| formula | symmetry | theory | result |
|---|---|---|---|
| Sr$_{3}$Pt$_{2}$Al$_{2}$ | Pbcm | r2SCAN | Pt 5d electron count per atom (filled states) 9.3; occupied Pt 5d band center relative to the Fermi level -3.28 eV; Al 3p electron count per atom (filled states) 2.7; occupied Al 3p band center relative to the Fermi level -2.01 eV |
| BiTaO$_{4}$ | Cm | r2SCAN | O 2p electron count per atom (filled states) 4.9; occupied O 2p band centre relative to the VBM -2.57 eV |
| Ba$_{8}$Au$_{5}$ | C2/m | r2SCAN | Ba 5p electron count per atom (filled states) 6.0; occupied Ba 5p band center relative to the Fermi level -14.55 eV; Au 5d electron count per atom (filled states) 9.9; occupied Au 5d band center relative to the Fermi level -4.84 eV |
| PbAcO$_{2}$F | P2$_{1}$/m | r2SCAN | Pb 6s electron count per atom (filled states) 1.7; occupied Pb 6s band centre relative to the VBM -5.85 eV; Pb 6p electron count per atom (filled states) 1.1; occupied Pb 6p band centre relative to the VBM -2.25 eV; Ac 6d electron count per atom (filled states) 1.0; occupied Ac 6d band centre relative to the VBM -3.09 eV |